Computed values

| Compound | Space group | Case | Theory | Workfunction [eV] |
|---|---|---|---|---|
| Lu2Au2In | P4/mbm | (100) surface, 3.9 Å film | HISS | 3.7 |
| Fe2Ni5 | R-3m | (11-20) surface, 3.7 Å film | r²SCAN | 4.1 |
| (110) Ti3PdNi2 surface | P4/mmm | 7.9 Å film | HSE | 4.1 |
| Hf3ZrSeTe7 | - | two-dimensional structure | BEEF-vdW | 5.0 |